Computed values

compound	symmetry	case	method	remark	result
SnSiGe2	Pmm2	Pb substituting for Sn (site 3 of 3), x_Pb = 12.5%	HSE06 hybrid DFT	-	theoretical widest gap near the Fermi level 0.267 eV; theoretical gap between filled and empty levels 0.267 eV
YAgS2	C2/m	-	r²SCAN+D3(BJ)-ATM+SOC	-	theoretical smallest direct gap 2.402 eV
Cs2NaYCl6	Fm-3m	neutral Cs vacancy, 30-atom cell, from the pure elements	HSE06 hybrid DFT	doubtful: it includes the strain energy of another functional's geometry	formation energy 6.43 eV
FePd8Cu2	C2/m	-	r2SCAN meta-GGA	-	volume 14.2 Å³/atom
Y4Au3Zn	P4/mmm	-	HSE12s	-	theoretical band gap 0.00 eV
NdRh2P2	P4/nmm	-	DFT-LDA	-	magnetic moment 0.71 μB/atom
Ba4SbTe2Br	I4/mmm	-	r2SCAN meta-GGA	doubtful	electron effective mass 0.38 m_e
rhombohedral Mn5Al8	-	Pd substituting for Al (next to 9 Al and 3 Mn), site fraction 1/16	DFT (PBEsol)	-	density of states within about 0.4 eV of the Fermi level 0.641 states/eV per atom; spin polarisation near the Fermi level -9.50 %; net spin moment of the cell 2.936 μB; largest spin moment on one atom 1.018 μB
Ca8Pd6CuAg	Fmm2	-	DFT (PBEsol)	-	formation energy -0.53 eV/atom
MnBiSe2Br	-	(001)-oriented slab, ~13 Å thick, outermost Bi replaced by In	HSE06 hybrid DFT	-	theoretical band gap 0.00 eV
Sn2BiSb3Te8	R3m	-	r²SCAN+rVV10	-	theoretical widest gap near the Fermi level 0.444 eV; theoretical gap between filled and empty levels 0.444 eV
HfZr5N5	C2/m	-	DFT (PBEsol)	-	bulk modulus 238 GPa
Au5Ag4Al	P4/mmm	(110) surface, d_slab = 6.2 Å	DFT (PBEsol)	-	surface energy 1.14 J/m2
BaPtIn3	I4mm	(100) surface, d_slab = 7.1 Å	DFT (PBEsol)	-	surface energy 0.81 J/m2
NbPd6Cu	P4/mmm	neutral missing Pd atom (next to 4 Nb and 8 Pd), 32 atoms per supercell	HSE06 hybrid DFT	-	density of states within about 0.4 eV of the Fermi level 0.451 states/eV per atom
Ir2NiO6	P42/mnm	(001) surface, d_slab = 9.2 Å	DFT (PBEsol)	-	surface energy 2.66 J/m2
AcBr2I	Cmcm	(001) surface, 9.5 Å film	HISS	-	theoretical smallest direct gap 4.677 eV
YSc6GaN8	Pmm2	neutral antisite Y on the Sc sublattice (site 5 of 6), 32 atoms per supercell	HSE06 hybrid DFT	doubtful: the cells may differ in a second way, such as a distortion that only some of them made, so their differences needn't come from the stated change	theoretical widest gap near the Fermi level 1.240 eV; theoretical gap between filled and empty levels 1.240 eV
CrB-type ScSi	Cmcm	Pb substituting for Sc, 1 in 14	DFT-LDA	-	density of states within about 0.4 eV of the Fermi level 0.548 states/eV per atom
Co7Ge3	C2/m	(100) surface, d_slab = 12.0 Å	HSE06 hybrid DFT	-	theoretical band gap 0.00 eV
scandium monosulphide	P63/mmc	-	r2SCAN meta-GGA	-	density of states within about 0.4 eV of the Fermi level 0.548 states/eV per atom
TaWS2Se2	-	neutral missing Se atom (next to 1 Ta and 2 W) in a sheet, 36-atom supercell, referenced to the pure elements	HSE06 hybrid DFT	doubtful: it includes the strain energy of another functional's geometry	formation energy 2.68 eV
MgZnSnO4	Cm	S substituting for O (site 5 of 6), site fraction 1/16	r2SCAN meta-GGA	-	lattice constant a 10.70 Å; lattice constant b 6.132 Å; lattice constant c 6.197 Å; mean distance from the doped site to its 4 nearest neighbours 2.396 Å; change in volume per atom 4.210 %
MgTiPd14	P4/mmm	-	TM	-	density of states within about 0.4 eV of the Fermi level 1.061 states/eV per atom